r²SCAN run on CuHf2Si2 (C2/m), (311)-oriented surface finished: E_surf = 2.0 J m-2
r²SCAN+rVV10 run on Dy2Se2Te (Pnma), (101)-oriented surface finished: E_surf = 0.7 J m-2
r²SCAN run on MgPSbSi (I2_12_12_1), (001)-oriented surface finished: E_surf = 0.7 J m-2
r²SCAN run on CuGe3Sc3 (C2/m), (001)-oriented surface finished: E_surf = 1.2 J m-2
r²SCAN run on Zr12Tl3Sn (Pmmm), (122) surface finished: E_surf = 1.6 J m-2
r²SCAN+rVV10 run on Cu2MgS3SeSi (Cm), (010)-oriented surface finished: E_surf = 0.8 J m-2
r²SCAN run on GaS3Sc4 (R-3m), (01-15)-oriented surface finished: E_surf = 0.9 J m-2
r²SCAN+rVV10 run on Cd2HgMgTe4 (I-42m), (101)-oriented surface finished: E_surf = 0.5 J m-2
r²SCAN+rVV10 run on Sc3Tc (P6_3/mmc), (10-11)-oriented surface (remark: perhaps lowered by a distortion) finished: E_surf = 1.4 J m-2
r²SCAN run on As2Ni4Sm (P4_2/mnm), (210)-oriented surface, NSP calculation finished: E_surf = 1.5 J m-2
r²SCAN+rVV10 run on As4CdSn2Zn (I-4), (102)-oriented surface finished: E_surf = 0.8 J m-2
r²SCAN run on As4CaRh6 (P-6m2), (10-11)-oriented surface finished: E_surf = 1.3 J m-2